DFT results

At the r²SCAN+rVV10 level, Rb3Pm2ScTe6 (C2/m) shows an electron effective mass for density of states calculations of 1.5 mₑ, an effective density of states in the conduction band at 300 K of 4.5e+19 cm⁻³, an energy difference between the first and second conduction bands of 0.15 eV, an effective mass of a hole (m*_h) of 0.52 mₑ, a valence-band density-of-states effective mass of 0.95 mₑ and an effective DOS N_v (T = 300 K) of 2.3e+19 cm⁻³.

At the r²SCAN+rVV10 level, orthorhombic cesium selenide (Cs2Se3) (Cmc21) shows an electron effective mass for density of states calculations of 0.78 mₑ, an effective density of states in the conduction band at 300 K of 1.7e+19 cm⁻³, an energy difference between the first and second conduction bands of 1.12 eV, an effective mass of a hole (m*_h) of 3.5 mₑ, a valence-band density-of-states effective mass of 4.8 mₑ and an effective DOS N_v (T = 300 K) of 2.6e+20 cm⁻³.